Simulation summary

Calculations on ZnO (P63mc) with Bi on 6.25% of the Zn sites (2.6×10²¹ cm⁻³) (periodic array of neutral dopants, at the undoped r2SCAN lattice, no spin-orbit coupling) with LAK on r2SCAN geometries (remark: not checked against measurements) yield a mean energy of the Bi p level in the conduction band (above the valence band edge) of 4.15 eV, a bottom of the Bi p level in the conduction band (above the valence band edge) of 3.54 eV, a top of the Bi p level in the conduction band (above the valence band edge) of 4.99 eV, a filling of the Bi p level in the conduction band of 0.0 % and a share on Bi of the Bi p level in the conduction band of 36 %.